BaGaAu4 (space group P6/mmm) by DFT (r2SCAN) => E_form -0.40 eV per atom
Y2Sc3N5 (space group R-3m), Va_N^{0} (site 2 of 3), 30-atom cell by DFT (PBEsol) => average outward relaxation of the first-neighbor shell around the defect 0.104 angstrom, maximum displacement of a host atom from its unrelaxed position 0.132 angstrom
(0 1 0)-oriented TiVO4 surface (space group Pmn21), 11.1 Å film by DFT (PBE) => surface energy per unit area 0.40 J/m^2
Ta2W2CN3 (space group P3m1), P substituting for N (next to 6 W), 1 in 12 by DFT (PBEsol) => average DOS within approximately ±0.4 eV of the Fermi level 0.228 states/eV per atom
ordered Cs0.5Rb0.5H2PO4 (space group Pm) by MACE-MPA-0 (machine-learned potential) => mean atomic volume 14.8 Å^3/atom
BaSrMnSnO6 (space group P3m1) by hybrid DFT (HSE06) => net magnetization 0.30 μ_B/atom
MgCd2O3 (space group P-3m1) by B3LYP => computed maximum gap around the Fermi energy 2.344 eV, computed ε(lowest unoccupied) − ε(highest occupied) 2.344 eV
(0 1 0)-oriented TiTaAl4 surface (space group Amm2), 3.9 Å film by DFT (PBE) => workfunction 4.19 eV
(11-20)-oriented AgInSn surface (space group P3m1), 6.8 Å film by DFT (PBEsol) => workfunction 4.20 eV
BaPd2As2 (space group P2/m) by DFT (PBEsol) => a-axis lattice constant 4.331 angstrom, b 4.331 angstrom, c-axis lattice parameter 5.601 angstrom
AlP (space group Imm2), Va_P^{0}, under -1% of biaxial strain in the (110) plane, 32-atom cell, Al-rich by MACE-MPA-0 (machine-learned potential) => formation energy E_f 2.01 eV
cubic ReO3 (space group Pm-3m), Ta substituting for Re, 1 in 8 by DFT (r2SCAN) (remark: doubtful: the k-mesh, or the interpolation on it, may be too coarse) => average DOS within approximately ±0.4 eV of the Fermi level 0.226 states/eV per atom
BN, 2D sheet by PBE+D3(BJ) => IP 5.82 eV
BaS2 (space group C2/c), (010) surface, 9.6 Å film by rVV10 => E_vac − E_CBM 2.83 eV
(0 0 1)-oriented CuZr2 surface (space group I4/mmm), 11.0 Å film by DFT (PBEsol) => average DOS within approximately ±0.2 eV of the Fermi level 1.599 states/eV per atom
CrAl3O6 (space group R3) by DFT (r2SCAN) => largest atomic spin magnetic moment 2.866 Bohr magnetons
ordered Cd0.5Mg0.5S0.75Te0.25 (space group Pm) by PET-MAD-S 1.6 (machine-learned potential) => E_form -1.10 eV per atom
YLuCl6 (space group C2), 2D sheet, 1 layer by vdW-DF-cx => IP 8.11 eV
AgAl3 (space group R-3m) by vdW-DF-C09 => computed band gap E_g 0.00 eV
Ga4SeS3 (space group P3m1), Ge substituting for Ga (site 2 of 4), 1 in 16 by DFT (r2SCAN) (remark: doubtful: the moment doesn't fit the electron count, so bands are partly filled on this k-mesh) => net spin magnetization integrated over the cell 0.556 Bohr magnetons, largest atomic spin magnetic moment 0.083 Bohr magnetons
Cs2LiInCl6 (space group Fm-3m), Va_Cs^{0}, 30-atom cell by PBE+D3(BJ) (remark: doubtful) => net spin magnetization integrated over the cell 0.000 Bohr magnetons, largest atomic spin magnetic moment 0.000 Bohr magnetons
GaBP2 (space group R3m), Va_B^{0}, 28-atom cell, from the pure elements by SevenNet-l3i5 (machine-learned potential) => formation energy E_f -0.84 eV
W3Ge2Si4 (space group C2/m) by DFT (PBE) (remark: doubtful) => average DOS within approximately ±0.2 eV of the Fermi level 0.142 states/eV per atom
ordered GeSe0.5Te0.5 (space group P21/m), 2D sheet, 2 layers by rev-vdW-DF2 => energy of cleavage 0.41 J/m^2
(1 1 0)-oriented thortveitite-type Cd2As2O7 surface, 10.9 Å film by HSE06@PBE => IP 8.57 eV
ordered AlAs0.75P0.25 (space group P-43m), Sn_Al, 1 in 16 by PBE+U (remark: doubtful: the moment doesn't fit the electron count, so bands are partly filled on this k-mesh) => net spin magnetization integrated over the cell 0.703 Bohr magnetons, largest atomic spin magnetic moment 0.102 Bohr magnetons
MgZnSe2 (space group P3m1), P substituting for Se (site 2 of 6), 1 in 18 by PBE0 (remark: doubtful) => net spin magnetization integrated over the cell 0.000 Bohr magnetons, largest atomic spin magnetic moment 0.000 Bohr magnetons
Sb2Se3 (space group Pnma), 2D sheet, 2 layers by DFT (LDA) => E_vac − E_CBM 4.39 eV; vs experiment: Sb2Se3 (Pnma): electron affinity 4.15 eV
(10-10)-oriented ZrN surface (space group P63/mmc), 11.1 Å film by DFT (PBEsol) => average DOS within approximately ±0.2 eV of the Fermi level 0.382 states/eV per atom
LiAgCl2 (space group P3m1) by HSE06@PBE => computed maximum gap around the Fermi energy 3.881 eV, computed ε(lowest unoccupied) − ε(highest occupied) 3.881 eV
Hf3S2Se2Te2 (space group C2/m), sheet, 2 layers by DFT (r2SCAN) (remark: doubtful) => average DOS within approximately ±0.2 eV of the Fermi level 0.093 states/eV per atom
MoTe2 (space group P21/m), H_i^{0}, 24-atom cell, Mo-rich by PET-OMat-S (machine-learned potential) (remark: doubtful: it includes the strain energy of another functional's geometry) => formation energy E_f 0.37 eV